r²SCAN gives cotunnite hafnium oxide (No. 62) a field gradient Vzz (Hf) of -16.6 ×10²¹ V/m², a field gradient's asymmetry (Hf) of 0.12, a quadrupole coupling size (Hf) of 1349 MHz and a highest NQR line (Hf) of 289 MHz.
r²SCAN predicts that the Mg-Rh-Sn compound Mg4RhSn2 (No. 65) has a permittivity at 633 nm (ε1) of -0.95 and a permittivity at 633 nm (ε2) of 18.
r2SCAN+rVV10 gives the Ag-Sn-Bi compound AgSn2Bi (No. 166) an energy of formation of 0.16 eV per atom.
r²SCAN gives the Y-Ag-Au compound YAgAu4 (No. 191) a states at the Fermi level per eV per atom of its element (Y 4d) of 0.73, a states at the Fermi level per eV per atom of its element (Ag 4d) of 0.055 and a states at the Fermi level per eV per atom of its element (Au 5d) of 0.083.
r²SCAN predicts that the Ba-Ni-Pd-Ga compound BaNiPdGa (No. 160) has a width of hyperbolic range of 0.00 eV and a mean interband ε2 from 800 to 2500 nm of 24.
r²SCAN gives the Sr-Mg-Sn compound SrMg5Sn2 (No. 71) a mean Bader basin volume (Sr) of 23.1 Å³, a mean Bader basin volume (Mg) of 12.5 Å³ and a mean Bader basin volume (Sn) of 58.6 Å³.
r2SCAN+rVV10 gives BaLa2MnSe5 (I4/mcm) a quadrupole coupling size (La) of 18.0 MHz, a highest NQR line (La) of 3.82 MHz, a field gradient Vzz (Mn) of -2.85 ×10²¹ V/m², a field gradient's asymmetry (Mn) of 0.00, a quadrupole coupling size (Mn) of 22.7 MHz and a highest NQR line (Mn) of 6.82 MHz.
r²SCAN gives the Ca-Cu-Ag-Sn compound CaCuAgSn2 (No. 119) a states at Fermi level with spin-orbit coupling of 0.34 per eV per atom.
HSE06 predicts that Ca7SiN6 (No. 60) has a calculated band gap of 2.88 eV.
r2SCAN+rVV10 shifted to the HSE06 gap gives LuOAt (No. 129) a refractive index at 589 nm (across c) of 2.49 and a refractive index at 589 nm (along c) of 2.27.
r²SCAN predicts that YCuGe (yttrium copper germanide) (No. 194) has a plasma frequency of 2.65 eV, a rms Fermi velocity of 3.87 ×10⁵ m/s, a resistivity times mean free path of 34.6 ×10⁻¹⁶ Ω m², a lowest plasma frequency of 1.76 eV, a highest plasma frequency of 3.00 eV and a resistivity times mean free path along best axis of 28.1 ×10⁻¹⁶ Ω m².
r²SCAN predicts that Hf4SeS (No. 187) has a volume of 20.1 Å³ per atom.
r²SCAN gives the Mg-Pd-Cu compound Mg3PdCu (No. 63) an interband ε2 (3 eV) of 6.7 and an interband ε2 (5 eV) of 2.8.
r²SCAN gives NiPdZnIn (F-43m) a permittivity at 633 nm (ε1) of -1.1 and a permittivity at 633 nm (ε2) of 9.1.
r²SCAN gives titanium dioxide (TiO2) (No. 152) a mean Bader basin volume (Ti) of 8.7 Å³ and a mean Bader basin volume (O) of 21.3 Å³.
r²SCAN gives Y(SeO4)F (No. 12) a mean Bader charge (Y) of 2.39 e, a mean Bader charge (Se) of 3.06 e, a mean Bader charge (O) of -1.16 e and a mean Bader charge (F) of -0.79 e.
r²SCAN gives Mg7PdIn2 (C2/c) a resistivity times mean free path along worst axis of 20.9 ×10⁻¹⁶ Ω m².
r²SCAN predicts that CuTi4N2S (No. 187) has a resistivity times mean free path along worst axis of 21.7 ×10⁻¹⁶ Ω m².
r²SCAN gives TmPtSi (Pnma) a nearest neighbours (Pt–Si) of 2.48 Å and a nearest neighbours (Tm–Si) of 2.93 Å.
r2SCAN with spin–orbit coupling predicts that BaCuTaS4 (P21/m) has a valence spin splitting of 0.00 meV, a valence spin splitting coefficient α of 0.00 eV Å, a conduction spin splitting of 0.00 meV and a conduction spin splitting coefficient α of 0.00 eV Å.
r²SCAN predicts that Ir2InGa (P4/mmm) has a quadrupole coupling size (Ga) of 6.92 MHz and a highest NQR line (Ga) of 3.46 MHz.
r2SCAN+U gives CaGa2VO6 (C2/c) an electron mass (along c) of 4.6 m_e.
r2SCAN+rVV10 predicts that La2SbTe (No. 59) has an interband ε2 (3 eV) of 8.1 and an interband ε2 (5 eV) of 8.7.
r²SCAN gives Sc6CrSb2 (scandium chromium antimonide) (No. 189) a bulk modulus of 69 GPa.
r²SCAN gives BaPdF5 (barium palladium fluoride) (No. 2) an elastic constant (C45) of -1.1 GPa, an elastic constant (C46) of -5.5 GPa and an elastic constant (C56) of 7.5 GPa.
r²SCAN predicts that the Sr-Y-Pt-In compound Sr2YPt4In3 (No. 115) has a permittivity at 633 nm (ε1) of -7.6 and a permittivity at 633 nm (ε2) of 11.
r²SCAN predicts that HoRhGe (holmium rhodium germanide) (No. 62) has a shear modulus of 60.8 GPa, a Young's modulus of 158 GPa, a Poisson ratio of 0.30, a density of 10.3 g/cm³, a hydrostatic bulk modulus of 132 GPa and a universal anisotropy index of 0.35.
r2SCAN+U predicts that CsPuBr2Cl6 (No. 2) has a site moments (Pu) of 3.30 μB.
r²SCAN predicts that Y3ZnC (yttrium zinc carbide) (No. 221) has a mean Bader basin volume (Y) of 18.4 Å³, a mean Bader basin volume (Zn) of 41.5 Å³ and a mean Bader basin volume (C) of 19.9 Å³.
r2SCAN+rVV10 gives RbAsCl6 (No. 216) an energy above hull of 23 meV/atom, a cohesive energy of 2.58 eV/atom and a density of 2.68 g/cm³.
r2SCAN+rVV10 predicts that MgSb2Se4 (No. 12) has a quadrupole coupling size (Sb) of 27.6 MHz and a highest NQR line (Sb) of 8.10 MHz.
HSE06 predicts that magnesium sulfate (MgSO4) (No. 216) has a calculated least direct gap of 7.06 eV and a calculated band gap with spin-orbit coupling of 7.05 eV.